Simulation summary

transition-state theory on r2SCAN+rVV10 (no better than guessing on published processes) predicts that the initial uptake of MoCl5 after the inhibitor butanal (100 Pa; a full layer wherever it stays) on pair of bare Mo(110) and, as its reference, amorphous TiO$_{2}$ with 4.1 OH/nm² (precursor partial pressure 10 Pa) (remark: this method missed its lab check on sticking probabilities; first steps on ideal surfaces, not a film's selectivity; one patch of a glass that a learned potential made; the limits are for a further step that takes 1 s or no time; this approach missed its lab check on selectivity; uptake on Mo(110) is rough; uptake on TiO2 is rough) has a lower limit of log_10[R$_{uptake}$(Mo(110))/R$_{uptake}$(TiO$_{2}$)] at 400 °C of -2.6, a lower limit of log_10[R$_{uptake}$(Mo(110))/R$_{uptake}$(TiO$_{2}$)] at 550 °C of -5.0, an orders of magnitude by which uptake on Mo(110) is faster than on TiO$_{2}$ at 400 °C, upper limit of -1.4 and an orders of magnitude by which uptake on Mo(110) is faster than on TiO$_{2}$ at 550 °C, upper limit of -1.6.